Computed values

When an S atom (bonded to Ta of the surface) of reacted SF4 (split into S (on Ta) and 4 × F (on Ta)) on uncovered, distorted (100) face of TaN in its cubic phase (θ = 0.65 nm⁻²) is calculated with RPBE ΔSCF on r2SCAN+rVV10 geometries (remark: not checked against measurements; the thin slab distorts; the surface is metastable, as it has a lower form; the slab is probably too thin, so it may be 0.4 eV off; other products may be lower), the EB(S 2p3/2) + Φ(adsorbate-free surface) − EB(S 2p3/2 of S bonded to 4 F in gas-phase SF4) is -12.99 eV.
We ran HSE06 ΔSCF on r2SCAN+rVV10 geometries on an S atom (bonded to H and C, and to Zn of the surface) of intact adsorbed EtSH on bare zinc-blende ZnS(110) (θ = 0.82 nm⁻²) (remark: not checked against measurements) and found that its S 2p3/2 core-level shift relative to S bonded to H and C in gas-phase ethanethiol is -0.02 eV.
When an S atom (bonded to H and C, and to Hf of the surface; accepting an H bond from O) of intact adsorbed EtSH on hydroxylated monoclinic HfO2 (001) facet with 7.6 μ-OH groups per nm² (θ = 0.95 nm⁻²) is calculated with HSE06 ΔSCF on r2SCAN+rVV10 geometries (remark: not checked against measurements), the S 2p3/2 core-level shift relative to S bonded to H and C in gas-phase ethanethiol is -0.13 eV.
When an S atom (in SH; bonded to H, and to 3 W of the surface) of the adsorbed product of the step H2S → SH* + H* (H2S dissociates at a bond to H) on W(110) with one threefold-site O atom per two top-layer W atoms (2×1 periodicity) (θ = 0.88 nm⁻²) is calculated with PBEsol ΔSCF on r2SCAN+rVV10 geometries (remark: not checked against measurements; the product may have lower forms), the EB(S 2p3/2) + Φ(adsorbate-free surface) − EB(S 2p3/2 of S bonded to 2 H in gas-phase H2S) is -2.62 eV.
When an S atom (bonded to 2 H, and to Zr of the surface; donating an H bond to O) of intact adsorbed H2S on hydroxylated monoclinic ZrO2 (-111) facet with 4.5 μ-OH groups per nm² (θ = 0.75 nm⁻²) is calculated with PBEsol ΔSCF on r2SCAN+rVV10 geometries (remark: not checked against measurements; at best metastable, as a reacted form is lower), the S 2p3/2 binding energy shift relative to S bonded to 2 H in gas-phase H2S is -1.59 eV.
We ran CCSD(T) with a fixed core hole on r2SCAN+rVV10 geometries on an S atom (bonded to 2 O) of gaseous sulfur dioxide (SO2) (isolated molecule) and found that its S 2p3/2 binding energy shift relative to S bonded to 2 H in gas-phase H2S is 4.45 eV.
We ran HSE06 ΔSCF on r2SCAN+rVV10 geometries on an S atom (bonded to H and C, and to Ti of the surface; donating an H bond to O) of intact adsorbed EtSH on chlorinated rutile TiO2(110), with 2.6 terminal Cl and 2.6 bridging Cl per nm² (θ = 0.87 nm⁻²) (remark: not checked against measurements) and found that its S 2p3/2 core-level shift relative to S bonded to H and C in gas-phase ethanethiol is 0.28 eV.
When an S atom (in a molecule with no bond to the surface; bonded to 3 O and C; accepting an H bond from O) of intact adsorbed MeSO3H on Si(100)-(2×1), with one OH and one H on each dimer, and every OH on the same side of the row (coverage 0.85 per nm²) is calculated with HSE06 ΔSCF on r2SCAN+rVV10 geometries (remark: not checked against measurements; the surface is metastable, as it has a lower form; at best metastable, as a reacted form is lower), the S 2p3/2 XPS chemical shift vs. gas-phase CH3SO3H (S bonded to 3 O and C) is -1.30 eV.
We ran PBEsol ΔSCF on r2SCAN+rVV10 geometries on an S atom (in C2H5S; bonded to C, and to 3 Ni of the surface) of reacted EtSH (split into C2H5S (on Ni) and H (on Ni)) on Ni(111) (clean surface) (θ = 1.20 nm⁻²) (remark: not checked against measurements; other products may be lower) and found that its core-level S 2p3/2 binding-energy shift (relative to S bonded to H and C in gaseous EtSH, after adding the adsorbate-free surface's work function) is -1.47 eV.